Simulation summary

crystal  symmetry  system  method  remark  energy of formation [eV]
NbTaLi2O6  R3  neutral Li(Ta), 40-atom cell, from the pure elements  PBE  doubtful: it includes the strain energy of another functional's geometry  12.61